Calculated properties

crystal, symmetry, method, result
CuSe36Zn36, P3m1, r2SCAN, theoretical density 5.29 g/cm^3; cohesion energy 2.82 eV/atom; DOS(E_F) 0.051 per eV per atom
BaFe3Si3, P6_3/m, r2SCAN, bulk elastic modulus 42 GPa
Mn3O25P6Si2, R-3c, r²SCAN+U, shear modulus of elasticity 62 GPa; elastic modulus 146 GPa
HfLu7O24V8, Pm, r2SCAN, bulk elastic modulus 202 GPa
CrN2Ti, R-3m, r2SCAN, theoretical density 5.79 g/cm^3; energy relative to competing phases 29 meV/atom; cohesion energy 5.81 eV/atom; DOS(E_F) 0.25 per eV per atom
OsV, Pm-3m, r2SCAN, volume per atom 13.6 Å³ per atom
H3S3Tb, P6_3/m, HSE06, volume per atom 15.9 Å³ per atom
Ag2S3, Fdd2, r²SCAN+rVV10, net magnetic moment μ 0.00 μB/atom